Relaxed structures from a DFT study of Ni on Si's site at the Si core of the Lomer edge dislocation in SiC (F-43m)

They can include metastable forms and reference structures, such as a clean host or a free molecule. Learned potentials proposed many of the starting structures, and made any amorphous part.

The defect in the dipole's cell (C280NiSi279, net moment 2 μB), relaxed in r2SCAN:
560
Lattice="15.3561 -15.482 -1.5404 15.3562 15.482 1.5401 0 0 12.3218" pbc="T T T"
Si 15.317 -13.822 0
C 13.918 -12.655 0
C 16.971 -12.725 0
Si 15.746 -9.398 0
Si 18.826 -9.44 0
Si 12.738 -9.324 0
Si 9.729 -9.211 0
C 20.431 -8.35 0
C 14.275 -8.266 0
C 17.312 -8.303 0
C 8.187 -8.199 0.001
C 11.271 -8.213 0.001
Si 6.654 -5.171 0
Si 9.721 -5.173 0
Si 12.726 -5.073 0
Si 15.724 -4.988 -0.001
Si 18.816 -4.947 0
Si 21.964 -4.877 0
Si 25.123 -4.878 0
C 5.19 -4.061 0.001
C 11.185 -4.061 0.002
C 14.153 -3.906 0
C 17.207 -3.859 0
C 20.335 -3.79 0
C 26.752 -3.79 0
C 23.544 -3.692 0
Si 7.053 -1.018 0.024
Si 9.319 -1.018 0.026
Si 4.192 -0.671 0.005
Si 12.181 -0.672 0.005
Si 1.135 -0.582 0.001
Si 15.239 -0.582 0.001
Si 18.349 -0.516 0
Si 28.738 -0.516 0
Si 21.547 -0.366 0
Si 25.54 -0.366 0
C 8.189 -4.222 0.078
C 15.07 -14.908 1.54
Si 14.075 -11.567 1.54
Si 17.124 -11.632 1.54
C 18.759 -10.558 1.54
C 15.664 -10.49 1.54
C 12.678 -10.379 1.54
Si 8.188 -7.188 1.542
Si 11.274 -7.195 1.543
Si 14.284 -7.197 1.54
Si 17.322 -7.191 1.54
Si 20.433 -7.201 1.54
Si 23.543 -7.204 1.54
C 6.637 -6.188 1.547
C 9.739 -6.189 1.548
C 12.774 -6.12 1.54
C 15.783 -6.081 1.54
C 18.864 -6.073 1.54
C 21.987 -6.033 1.54
Si 5.257 -3.016 1.541
Si 11.117 -3.016 1.541
Si 14.033 -2.821 1.541
Si 17.09 -2.758 1.541
Si 20.253 -2.666 1.54
Si 26.835 -2.666 1.54
Si 23.544 -2.536 1.54
C 6.773 -2.043 1.546
C 9.601 -2.044 1.546
C 3.936 -1.758 1.54
C 12.439 -1.758 1.54
C 15.458 -1.671 1.54
C 18.554 -1.612 1.54
C 28.533 -1.613 1.54
C 21.769 -1.481 1.54
C 25.318 -1.481 1.54
Si 6.236 1.444 1.546
Si 10.138 1.443 1.546
Si 3.051 1.598 1.541
Si 13.324 1.598 1.541
Si 16.414 1.66 1.54
Si 19.437 1.755 1.54
Si 27.651 1.756 1.54
Si 22.254 2.083 1.54
Si 24.833 2.082 1.54
C 8.187 2.415 1.542
C 4.78 2.661 1.542
C 11.594 2.66 1.542
C 14.76 2.756 1.54
C 17.813 2.826 1.54
C 20.7 3.044 1.54
C 26.387 3.044 1.54
C 23.544 3.319 1.54
Si 6.622 5.949 1.54
Si 9.753 5.949 1.54
Si 12.904 6.042 1.54
Si 15.985 6.084 1.54
Si 18.994 6.158 1.54
Si 22.002 6.271 1.541
C 8.187 7.114 1.54
C 11.3 7.132 1.54
C 14.419 7.178 1.54
C 17.456 7.216 1.54
C 20.46 7.269 1.541
Si 19.005 10.409 1.54
Si 12.915 10.535 1.54
Si 16.007 10.494 1.54
C 14.524 11.623 1.54
C 17.578 11.576 1.54
Si 8.188 -3.174 1.556
Si 15.316 -13.822 3.08
C 13.918 -12.655 3.08
C 16.97 -12.725 3.08
Si 15.747 -9.398 3.08
Si 18.826 -9.439 3.08
Si 12.739 -9.325 3.081
Si 9.729 -9.213 3.081
C 14.275 -8.266 3.08
C 17.312 -8.303 3.08
C 20.431 -8.35 3.08
C 8.187 -8.202 3.082
C 11.272 -8.215 3.082
Si 6.651 -5.166 3.082
Si 9.724 -5.166 3.082
Si 12.731 -5.073 3.08
Si 15.727 -4.989 3.08
Si 18.817 -4.947 3.08
Si 21.965 -4.878 3.08
Si 25.122 -4.878 3.08
C 8.188 -4.178 3.094
C 5.181 -4.06 3.08
C 11.193 -4.06 3.08
C 14.16 -3.907 3.08
C 17.211 -3.86 3.08
C 20.337 -3.79 3.08
C 26.75 -3.79 3.08
C 23.544 -3.692 3.08
Si 7.038 -1.035 3.084
Si 9.337 -1.035 3.085
Si 4.18 -0.676 3.081
Si 12.194 -0.676 3.081
Si 1.129 -0.583 3.081
Si 15.246 -0.583 3.081
Si 18.352 -0.517 3.08
Si 28.736 -0.517 3.08
Si 21.548 -0.366 3.08
Si 25.539 -0.366 3.08
C 5.899 0.382 3.082
C 10.476 0.382 3.082
C 2.802 0.515 3.081
C 13.573 0.515 3.081
C 16.661 0.574 3.08
C 19.759 0.67 3.08
C 27.329 0.67 3.08
C 22.725 1.065 3.08
C 24.362 1.065 3.08
Si 8.187 3.583 3.082
Si 4.907 3.766 3.081
Si 11.468 3.766 3.081
Si 14.607 3.85 3.08
Si 17.656 3.915 3.08
Si 20.608 4.096 3.08
Si 26.479 4.096 3.08
Si 23.544 4.284 3.08
C 6.596 4.788 3.081
C 9.779 4.788 3.081
C 12.972 4.924 3.081
C 16.066 4.991 3.08
C 19.053 5.103 3.08
C 22.013 5.265 3.08
C 25.074 5.265 3.08
Si 11.298 8.281 3.08
Si 14.409 8.29 3.08
Si 17.447 8.285 3.08
Si 20.458 8.288 3.082
C 9.744 9.449 3.08
C 12.867 9.409 3.08
C 15.947 9.4 3.08
C 18.957 9.363 3.08
Si 14.641 12.724 3.081
Si 17.697 12.661 3.081
C 16.273 13.811 3.08
C 15.07 -14.908 4.621
Si 14.075 -11.568 4.621
Si 17.124 -11.632 4.621
C 18.759 -10.558 4.62
C 15.665 -10.49 4.621
C 12.679 -10.38 4.621
Si 8.187 -7.189 4.621
Si 11.272 -7.192 4.621
Si 14.285 -7.197 4.621
Si 17.322 -7.191 4.621
Si 20.433 -7.201 4.621
Si 23.543 -7.204 4.621
C 6.641 -6.182 4.621
C 9.734 -6.182 4.621
C 12.775 -6.12 4.621
C 15.784 -6.082 4.621
C 18.865 -6.073 4.621
C 21.987 -6.033 4.621
Si 8.188 -3.172 4.621
Si 5.254 -3.017 4.621
Si 11.121 -3.017 4.621
Si 14.037 -2.822 4.621
Si 17.092 -2.759 4.621
Si 20.254 -2.666 4.621
Si 26.834 -2.666 4.621
Si 23.544 -2.537 4.621
C 6.771 -2.045 4.621
C 9.603 -2.045 4.621
C 3.932 -1.758 4.621
C 12.442 -1.758 4.621
C 15.46 -1.671 4.621
C 18.556 -1.612 4.621
C 28.531 -1.612 4.621
C 21.769 -1.481 4.621
C 25.318 -1.481 4.621
Si 6.235 1.441 4.621
Si 10.139 1.44 4.621
Si 3.05 1.599 4.621
Si 13.325 1.599 4.621
Si 16.415 1.66 4.621
Si 19.437 1.755 4.621
Si 27.65 1.755 4.621
Si 22.254 2.082 4.621
Si 24.833 2.082 4.621
C 8.187 2.415 4.621
C 4.78 2.66 4.621
C 11.594 2.659 4.621
C 14.761 2.757 4.621
C 17.813 2.827 4.621
C 20.7 3.044 4.621
C 26.387 3.044 4.62
C 23.544 3.318 4.62
Si 6.621 5.95 4.621
Si 9.753 5.95 4.621
Si 12.904 6.042 4.621
Si 15.984 6.084 4.621
Si 18.993 6.158 4.621
Si 22.002 6.269 4.621
C 8.187 7.115 4.621
C 11.3 7.132 4.621
C 14.419 7.179 4.621
C 17.456 7.216 4.62
C 20.459 7.268 4.622
Si 19 10.409 4.62
Si 12.914 10.535 4.621
Si 16.004 10.493 4.621
C 14.52 11.622 4.621
C 17.571 11.575 4.62
C 8.187 -4.178 6.148
Si 15.317 -13.822 6.161
C 13.918 -12.656 6.161
C 16.971 -12.725 6.161
Si 15.747 -9.398 6.161
Si 18.827 -9.44 6.161
Si 12.739 -9.325 6.16
Si 9.729 -9.212 6.16
C 20.431 -8.35 6.161
C 14.275 -8.266 6.161
C 17.312 -8.303 6.161
C 8.187 -8.202 6.16
C 11.272 -8.215 6.159
Si 6.651 -5.166 6.16
Si 9.723 -5.166 6.16
Si 12.731 -5.073 6.161
Si 15.727 -4.989 6.161
Si 18.817 -4.947 6.161
Si 21.965 -4.878 6.161
Si 25.122 -4.878 6.161
C 5.181 -4.06 6.161
C 11.193 -4.06 6.161
C 14.16 -3.907 6.161
C 17.211 -3.86 6.161
C 20.337 -3.79 6.161
C 26.75 -3.79 6.161
C 23.544 -3.692 6.161
Si 7.038 -1.035 6.157
Si 9.337 -1.035 6.157
Si 4.18 -0.676 6.16
Si 12.194 -0.676 6.16
Si 1.129 -0.583 6.161
Si 15.246 -0.583 6.161
Si 18.352 -0.517 6.161
Si 28.736 -0.517 6.161
Si 21.548 -0.366 6.161
Si 25.539 -0.366 6.161
C 5.899 0.382 6.159
C 10.476 0.382 6.16
C 2.802 0.515 6.161
C 13.573 0.515 6.161
C 16.661 0.574 6.161
C 19.759 0.67 6.161
C 27.329 0.67 6.161
C 22.725 1.065 6.161
C 24.362 1.065 6.161
Si 8.187 3.583 6.16
Si 4.907 3.766 6.16
Si 11.467 3.766 6.16
Si 14.607 3.85 6.161
Si 17.656 3.914 6.161
Si 20.608 4.095 6.161
Si 26.479 4.095 6.161
Si 23.544 4.283 6.161
C 6.596 4.788 6.161
C 9.779 4.788 6.161
C 12.971 4.924 6.161
C 16.066 4.991 6.161
C 19.052 5.102 6.161
C 22.012 5.263 6.161
C 25.075 5.264 6.161
Si 11.298 8.281 6.161
Si 14.408 8.29 6.161
Si 17.446 8.285 6.161
Si 20.459 8.29 6.161
C 9.744 9.449 6.161
C 12.866 9.408 6.161
C 15.946 9.4 6.161
C 18.956 9.362 6.161
Si 14.639 12.723 6.161
Si 17.694 12.66 6.161
C 16.27 13.811 6.161
C 15.073 -14.909 7.702
Si 14.075 -11.567 7.701
Si 17.124 -11.632 7.701
C 18.76 -10.559 7.701
C 15.665 -10.491 7.701
C 12.678 -10.379 7.701
Si 8.188 -7.188 7.7
Si 11.274 -7.195 7.699
Si 14.284 -7.197 7.702
Si 17.322 -7.191 7.702
Si 20.433 -7.201 7.701
Si 23.543 -7.205 7.701
C 6.637 -6.188 7.694
C 9.738 -6.189 7.694
C 12.774 -6.12 7.702
C 15.783 -6.081 7.702
C 18.864 -6.073 7.701
C 21.987 -6.033 7.701
Si 8.187 -3.174 7.685
Si 5.257 -3.016 7.7
Si 11.117 -3.016 7.7
Si 14.033 -2.821 7.701
Si 17.09 -2.758 7.701
Si 20.253 -2.666 7.701
Si 26.835 -2.666 7.701
Si 23.544 -2.536 7.701
C 6.773 -2.043 7.696
C 9.601 -2.043 7.696
C 3.935 -1.758 7.701
C 12.439 -1.758 7.701
C 15.458 -1.671 7.701
C 18.554 -1.612 7.701
C 28.533 -1.612 7.701
C 21.769 -1.481 7.701
C 25.318 -1.481 7.701
Si 6.236 1.444 7.696
Si 10.138 1.443 7.696
Si 3.051 1.599 7.701
Si 13.324 1.598 7.701
Si 16.414 1.66 7.701
Si 19.436 1.755 7.701
Si 27.651 1.755 7.701
Si 22.254 2.082 7.701
Si 24.833 2.082 7.701
C 8.187 2.415 7.699
C 4.78 2.661 7.7
C 11.594 2.66 7.7
C 14.76 2.756 7.702
C 17.813 2.826 7.702
C 20.7 3.044 7.701
C 26.387 3.044 7.701
C 23.544 3.318 7.701
Si 6.622 5.949 7.701
Si 9.753 5.949 7.701
Si 12.904 6.042 7.701
Si 15.984 6.084 7.701
Si 18.993 6.158 7.701
Si 22.002 6.269 7.701
C 8.187 7.114 7.701
C 11.3 7.132 7.701
C 14.419 7.178 7.702
C 17.456 7.216 7.701
C 20.459 7.268 7.7
Si 19 10.409 7.701
Si 12.914 10.535 7.701
Si 16.004 10.493 7.701
C 14.52 11.622 7.701
C 17.571 11.575 7.701
Si 15.318 -13.822 9.241
C 13.919 -12.656 9.241
C 16.972 -12.726 9.241
Si 15.747 -9.398 9.241
Si 18.827 -9.44 9.241
Si 12.738 -9.324 9.241
Si 9.729 -9.211 9.241
C 20.431 -8.35 9.241
C 14.275 -8.266 9.242
C 17.312 -8.303 9.241
C 8.187 -8.199 9.241
C 11.271 -8.213 9.241
Si 6.654 -5.171 9.242
Si 9.721 -5.173 9.241
Si 12.726 -5.073 9.242
Si 15.724 -4.988 9.242
Si 18.816 -4.947 9.242
Si 21.964 -4.878 9.241
Si 25.123 -4.878 9.241
C 8.189 -4.222 9.164
C 5.189 -4.061 9.24
C 11.185 -4.061 9.24
C 14.153 -3.906 9.242
C 17.207 -3.859 9.242
C 20.335 -3.79 9.241
C 26.752 -3.79 9.241
C 23.544 -3.692 9.241
Si 7.053 -1.018 9.217
Si 9.319 -1.018 9.216
Si 4.192 -0.671 9.237
Si 12.181 -0.672 9.237
Si 1.135 -0.582 9.241
Si 15.239 -0.582 9.24
Si 18.349 -0.516 9.241
Si 28.738 -0.516 9.241
Si 21.547 -0.366 9.241
Si 25.54 -0.366 9.241
C 5.896 0.387 9.235
C 10.479 0.385 9.236
C 2.806 0.513 9.242
C 13.568 0.513 9.242
C 16.657 0.573 9.242
C 19.757 0.67 9.242
C 27.33 0.67 9.242
C 22.725 1.065 9.241
C 24.362 1.065 9.242
Si 8.187 3.581 9.241
Si 4.908 3.765 9.241
Si 11.467 3.764 9.241
Si 14.606 3.85 9.242
Si 17.656 3.915 9.242
Si 20.608 4.096 9.241
Si 26.479 4.096 9.241
Si 23.544 4.284 9.241
C 6.596 4.787 9.242
C 9.778 4.787 9.242
C 12.971 4.923 9.242
C 16.066 4.991 9.242
C 19.053 5.103 9.241
C 22.013 5.265 9.241
C 25.074 5.265 9.241
Si 11.298 8.281 9.242
Si 14.409 8.29 9.242
Si 17.447 8.285 9.242
Si 20.458 8.288 9.239
C 9.744 9.449 9.242
C 12.867 9.409 9.242
C 15.947 9.4 9.242
C 18.957 9.363 9.242
Si 14.64 12.724 9.241
Si 17.697 12.661 9.241
C 16.273 13.811 9.241
C 15.073 -14.909 10.781
Si 14.075 -11.567 10.782
Si 17.124 -11.632 10.781
C 18.76 -10.559 10.782
C 15.665 -10.491 10.782
C 12.678 -10.378 10.782
Si 8.188 -7.187 10.782
Si 11.27 -7.193 10.782
Si 14.283 -7.197 10.782
Si 17.321 -7.191 10.782
Si 20.433 -7.201 10.782
Si 23.543 -7.205 10.781
C 6.641 -6.185 10.782
C 9.735 -6.186 10.782
C 12.773 -6.12 10.782
C 15.783 -6.082 10.782
C 18.863 -6.073 10.782
C 21.987 -6.033 10.782
Ni 8.185 -3.237 10.781
Si 5.303 -3.034 10.782
Si 11.071 -3.037 10.782
Si 14.014 -2.825 10.782
Si 17.082 -2.759 10.782
Si 20.25 -2.666 10.782
Si 26.837 -2.667 10.782
Si 23.544 -2.537 10.782
C 6.808 -1.985 10.781
C 9.564 -1.988 10.782
C 3.98 -1.753 10.782
C 12.392 -1.753 10.782
C 15.438 -1.669 10.782
C 18.547 -1.612 10.782
C 28.539 -1.612 10.782
C 21.767 -1.481 10.782
C 25.32 -1.481 10.782
Si 6.236 1.438 10.782
Si 10.138 1.438 10.782
Si 3.052 1.598 10.782
Si 13.323 1.598 10.782
Si 16.413 1.66 10.782
Si 19.436 1.755 10.782
Si 27.651 1.756 10.782
Si 22.254 2.082 10.782
Si 24.833 2.082 10.782
C 8.187 2.411 10.782
C 4.782 2.658 10.782
C 11.593 2.658 10.782
C 14.759 2.756 10.782
C 17.812 2.826 10.782
C 20.7 3.044 10.782
C 26.387 3.044 10.782
C 23.544 3.318 10.782
Si 6.622 5.949 10.782
Si 9.753 5.949 10.782
Si 12.904 6.041 10.782
Si 15.984 6.084 10.782
Si 18.994 6.158 10.781
Si 22.002 6.271 10.781
C 8.187 7.114 10.782
C 11.3 7.132 10.782
C 14.419 7.178 10.782
C 17.456 7.216 10.782
C 20.46 7.269 10.781
Si 19.005 10.409 10.782
Si 12.915 10.535 10.782
Si 16.007 10.494 10.782
C 14.524 11.623 10.782
C 17.577 11.576 10.782
C 5.896 0.387 12.328
C 10.479 0.386 12.328
C 2.806 0.513 12.322
C 13.568 0.513 12.321
C 16.657 0.573 12.321
C 19.757 0.67 12.322
C 27.33 0.67 12.322
C 22.725 1.065 12.322
C 24.362 1.065 12.322
Si 8.187 3.581 12.322
Si 4.908 3.765 12.322
Si 11.467 3.764 12.322
Si 14.607 3.85 12.322
Si 17.656 3.915 12.322
Si 20.609 4.096 12.322
Si 26.479 4.096 12.322
Si 23.544 4.284 12.322
C 6.596 4.787 12.322
C 9.778 4.787 12.322
C 12.971 4.923 12.322
C 16.066 4.991 12.322
C 19.053 5.104 12.322
C 22.013 5.266 12.322
C 25.074 5.266 12.322
Si 11.298 8.281 12.322
Si 14.409 8.29 12.322
Si 17.448 8.285 12.322
Si 20.461 8.289 12.322
C 9.744 9.449 12.322
C 12.868 9.409 12.322
C 15.948 9.4 12.322
C 18.958 9.362 12.322
Si 14.648 12.723 12.322
Si 17.716 12.657 12.322
C 16.291 13.813 12.322
